* clean Si(001)-(2×1) terraces separated by rebonded SB steps, reaction PH3(g) → PH2* + H* (dissociative adsorption) at two neighbouring rebonded atoms at a step's foot (bare Si and bare Si), 4.73 nm² supercell: transition-state theory on rev-vdW-DF2//r2SCAN+rVV10 (remark: r2SCAN+rVV10 missed its lab check on barriers; other bonds change too; the steps were kept buckled, though a level form with spins is lower in some methods) log₁₀ of the first-order rate constant for reaction from the adsorbed state, in s⁻¹, at 400 °C 11.2, log₁₀ of the first-order rate constant for reaction from the adsorbed state, in s⁻¹, at 600 °C 11.5, log₁₀ of the first-order rate constant for reaction from the adsorbed state, in s⁻¹, at 800 °C 11.6, log₁₀ of the first-order rate constant for reaction from the adsorbed state, in s⁻¹, at 1000 °C 11.8